Computed values

According to detailed balance with unit sticking on r2SCAN+rVV10//rev-vdW-DF2, AlCl adspecies on the Al termination of Ni₂Al₃(101̄1) (remark: the same calculation in rev-vdW-DF2 missed its lab check on binding energies) has a log10 of the desorption rate constant in s⁻¹ (200 °C) of -11.2, a log10 of the desorption rate constant in s⁻¹ (300 °C) of -6.5 and a log10 of the desorption rate constant in s⁻¹ (400 °C) of -3.3.
At the r2SCAN+rVV10//rev-vdW-DF2 level, splitting of chemisorbed HCO into adsorbed CH and an oxygen adatom on Si-terminated Mo₅Si₃(110) (remark: the same calculation in rev-vdW-DF2 missed its lab check) shows an activation barrier from the adsorbed reactant of 0.65 eV.
According to PBEsol ΔSCF on r2SCAN+rVV10 geometries, an N atom (in C2H6N; bonded to 2 C, and to Ti of the surface) of reacted Hf(NMe2)4 (split into C6H18HfN3 (on O and Ti) and C2H6N (on Ti)) on clean rutile TiO₂(110) surface (surface concentration Γ = 0.87 nm⁻²) (remark: its lab check passed, but had no case like this; other products may be lower) has a core-level N 1s binding energy (from the vacuum level of the adsorbate-free surface, calibrated to one measured line) of 403.80 eV.
At the DD-r2SCAN level, Cd on Ga's site next to Mg on Ga's site in zinc-blende GaP (F-43m) (in its lowest form at each charge) (remark: not checked against measurements) shows a lowest principal value of the elastic dipole (positive if it expands the crystal) (charge -1, Fermi level at the valence band top) of 3.5 eV, a middle principal value of the elastic dipole (positive if it expands the crystal) (charge -1, Fermi level at the valence band top) of 11.7 eV and a highest principal value of the elastic dipole (positive if it expands the crystal) (charge -1, Fermi level at the valence band top) of 12.3 eV.